First-principles data

Calculations on C6H5N3OS [No. 4] (2 GPa) with r2SCAN+rVV10 yield a calculated minimum vertical band gap of 2.740 eV.

With r²SCAN, we obtain for HfZr2Cu [P4/mmm] an average volume per atom of 20.0 Å3/atom.

Calculations on Sc2RuAu [No. 221] with PBEsol yield a density of states within about 0.4 eV of the Fermi energy of 0.528 states/eV per atom.

With rev-vdW-DF2, we obtain for tolbachite (CuCl2) [No. 12] a mean bond length between the Cl site and its 2 nearest neighbours of 2.286 angstrom.

Calculations on CsGeO6Cl [No. 149] (-0.8% [11-20] uniaxial strain) with mBEEF (remark: doubtful) yield a m_h* (harmonic average over directions) of 6.183 m_e.

Calculations on ordered AgInS0.5Te1.5 [No. 5] (6 GPa) with PBEsol yield a m_e* of 0.16 m_e.

With SevenNet-l3i5 (machine-learned potential), we obtain for Zr2Ru3Ni [No. 166] a B_0 of 189 GPa.

With PET-MAD-S 1.6 (machine-learned potential), we obtain for Pb3ZnTe4 [R-3m] an average volume per atom of 31.9 Å3/atom.